trigonal ZrWN [P3m1] by PBEsol -> formation energy -0.76 eV per atom